{"formula": "C grain-boundary diffusion in fcc Rh along the Σ5 (310)[001] symmetric tilt boundary", "xc": "GGA-PBEsol", "remark": "the same calculation in r2SCAN missed its lab check", "energy of the substitutional C above the most stable state of C there [eV]": 1.60, "energy of the interstitial C above the most stable state of C there [eV]": 0.00}